Simulation summary

- methyl-terminated amorphous SiO2 with residual OH (2.8 Si-CH3 and 1.4 OH per nm²), a model of SiOCH, bis(cyclopentadienyl)ruthenium adsorbed on a full inhibitor layer of butylphosphonic acid (bound by BuPO3H2 + OH* → PC4H10O3* + H2O; 0.7 per nm²), 1.45 nm² supercell: transition-state theory on HSE06-D3(BJ)//r2SCAN+rVV10 (remark: not checked against measurements; one patch of a glass that a learned potential made; the slab may have a lower form; with estimated vibrations) Arrhenius activation energy of molecular desorption (250 °C) 0.74 eV, log10 of the rate constant of molecular desorption in s⁻¹ (150 °C) 7.5, log10 of the rate constant of molecular desorption in s⁻¹ (250 °C) 9.2, log10 of the rate constant of molecular desorption in s⁻¹ (350 °C) 10.3